silicon (Fd-3m), In on Si's site at the perfect 60° dislocation, Burgers vector 1/2⟨110⟩, line along ⟨110⟩, glide plane (111), core structure: glide set, with a 5/7 ring and its core atoms paired along the line, one defect per 15.4 Å of line; HSE06 on r2SCAN geometries (remark: the same calculation in r2SCAN missed its lab check); binding energy to the dislocation (positive if they attract, charge -1) 1.24 eV